When the recoil ejection of H from the surface of (2×1)-reconstructed germanium (100) surface with one hydrogen atom bonded to each dimer atom (kick 25° from the outward normal at a random open azimuth to the H atom, which has 1 H-Ge bond to the surface and is outermost, 1.28 nm² cell at 0 K) is calculated with r2SCAN (remark: Bader's method divides the host's own bonds unreliably), the mean Bader charge of the Ge bonded to it (before the kick) is 0.28 e.
We ran rev-vdW-DF2//r2SCAN+rVV10 on the etch reaction LaCl3(s) + NMe3(g) → LaCl3(NMe3)(g) of LaCl3 (bulk) (space group P63/m) (remark: only r2SCAN+rVV10 has a lab check's verdict) and found that its overall reaction energy per atom removed is 1.79 eV.